Calculated properties

With RPBE on rescaled r²SCAN geometries, we obtain for interstitial I in Ni3Si (Pm-3m) (most stable site, I taken from HI with release of H2) (remark: not checked against measurements; the lowest interstitial has a host atom off its site, which may take a high barrier to reach; the whole cell distorts with the interstitial, so it may depend much on the cell's size; the small cell strains the interstitial, raising its energy) a solution energy (without zero-point energy) of 7.22 eV and a solution energy (with zero-point energy from r2SCAN) of 7.24 eV.

With PBEsol on r²SCAN geometries, we obtain for Ga on Ru's site in RuTi (Pm-3m) (remark: not checked against measurements) a solution energy (against bulk Ga and bulk Ru) of 0.89 eV.

Calculations on a Pd_{Mo} center in Mo3Si (Pm-3n) (chemical potentials bounded by the elemental phases or spontaneous vacancy formation, competing compounds not considered) with RPBE on r²SCAN geometries (remark: not checked against measurements) yield a solution energy (Mo-rich, Pd from bulk Pd) of 1.37 eV and a solution energy (Si-rich, Pd from bulk Pd) of 0.96 eV.

Calculations on a Mo_{i} center in Ta4N5 (I4/m) with RPBE on r²SCAN geometries (remark: not checked against measurements) yield a solution energy (against bulk Mo) of 2.24 eV.